Computed values

ZnInGaO4 (R3m), Hf on Ga's site, ordered model, charge +1, no free-carrier scattering, 1e20 defects/cm³ | HSE06 (partly with r²SCAN force constants) + T-matrix and Boltzmann transport (remark: the same calculation in r2SCAN missed its lab check on dopants that give free carriers; the defect's scattering is probably a little low; the real, disordered material conducts heat much less well) | lattice thermal conductivity along the c axis at 300 K: 15.9 W/(m·K)
4H-CSi, Ag(Si), 4H structure, defect on Si_h with net charge -1 and 2 unpaired electrons, carrier scattering not included, 1e20 defects per cm³, mean over crystal directions | HSE06 (partly with r²SCAN force constants) + T-matrix and Boltzmann transport (remark: the same calculation in r2SCAN missed its lab check on dopants that give free carriers; the defect's scattering is probably a little low; leaves out scattering by the defect's spin or reorientation; may not be converged in the phonon mesh; rough, as its electronic state depends on the k-points; the force constants are rough) | lattice thermal conductivity κL at 300 K including only the force-constant perturbation of the defect: 155 W/(m·K)
α-Ga2O3 (R-3c, rhombohedral), Zn(i), defects of charge +2 at 1×10²⁰ cm⁻³, no scattering by free electrons or holes, mean over crystal directions | HSE06 (partly with r²SCAN force constants) + T-matrix and Boltzmann transport (remark: the same calculation in r2SCAN missed its lab check on dopants that give free carriers; the defect's scattering is probably a little low) | phonon thermal conductivity at 300 K including only the defect's force-constant perturbation and not its mass: 11.8 W/(m·K)
rutile O2Sn, Be(Sn), defect charge -2, with off-site relaxation of Be, no phonon scattering by electrons or holes, mean over crystal directions | r²SCAN + T-matrix and Boltzmann transport (remark: this method missed its lab check on dopants that give free carriers; the defect's scattering is probably a little low) | 300 K lattice thermal conductivity at a defect density of 1E17 cm-3: 47.1 W/(m·K) | κph (T = 300 K, n_def = 1 × 10¹⁸ cm⁻³): 46.7 W/(m·K) | phonon thermal conductivity at 300 K and a defect density of 1 × 10¹⁹ cm⁻³: 43.1 W/(m·K) | lattice heat conductivity for 1 × 10²⁰ defects per cubic centimetre at 300 K: 27.8 W/(m·K) | lattice thermal conductivity κL (300 K, 1e21 defects/cm³): 11.0 W/(m·K)